Simulation summary

| Compound | Space group | Case | Functional | Remark | Result |
|---|---|---|---|---|---|
| CsYZnTe3 | Cmcm | Ni substituting for Zn, 1 in 6 | r2SCANh | - | theoretical highest occupied to lowest unoccupied eigenvalue gap 1.237 eV; total magnetic moment per cell 2 μB; highest spin magnetic moment among all atomic sites 1.393 μB |
| Pb5SnSe6 | P-3m1, trigonal | neutral Se vacancy (site 2 of 3), 36-atom simulation cell | HSE | - | theoretical highest occupied to lowest unoccupied eigenvalue gap 0.374 eV |
| SbS | P-3m1, trigonal | neutral Sb antisite on the S site (site 3 of 3), 36-atom simulation cell | r2SCAN+D3(BJ) | doubtful: the moment doesn't fit the electron count, so bands are partly filled on this k-mesh | theoretical highest occupied to lowest unoccupied eigenvalue gap 0.000 eV |
| KAg3CdC6N6 | P312, trigonal | neutral N vacancy, 34-atom simulation cell | r²SCAN | - | theoretical highest occupied to lowest unoccupied eigenvalue gap 0.825 eV |